BeZn3O4 (I-42m), neutral O monovacancy, 32-atom supercell, referenced to the pure elements / GGA-PBEsol / defect formation energy: 3.93 eV
β-MoSi2 (P6_222), neutral Mo monovacancy, molybdenum-rich, 27 atoms/cell / optB88-vdW (remark: doubtful: it includes the strain energy of another functional's geometry) / defect formation energy: 2.55 eV
stishovite (SiO2) (P42/mnm), neutral Si vacancy, under -3.6% of biaxial strain in the (001) plane, 24-atom cell, Si-rich / WC (remark: doubtful: it includes the strain energy of another functional's geometry) / defect formation energy: 13.83 eV
Sn3CGe2 (P3m1), neutral native Ge interstitial, 24-atom supercell, referenced to the pure elements / r²SCAN / defect formation energy: 1.87 eV
Co4GeSi3 (R3), neutral Co monovacancy (next to 6 Co, 1 Ge and 6 Si), 32-atom supercell, referenced to the pure elements / MACE-MPA-0 (machine-learned potential) / defect formation energy: 1.48 eV
zinc-blende GaP (F-43m), neutral Ga monovacancy, gallium-rich, 32 atoms/cell / LDA (remark: doubtful: it includes the strain energy of another functional's geometry) / defect formation energy: 4.48 eV
SnGe4STe4 (Cm), neutral Te monovacancy (site 1 of 4), 30-atom supercell, referenced to the pure elements / PET-OMat-S (machine-learned potential) / defect formation energy: 1.93 eV
ZrSiC2 (R3m), neutral interstitial O atom, 64-atom supercell, referenced to the pure elements / BLYP (remark: doubtful: it includes the strain energy of another functional's geometry) / defect formation energy: -2.29 eV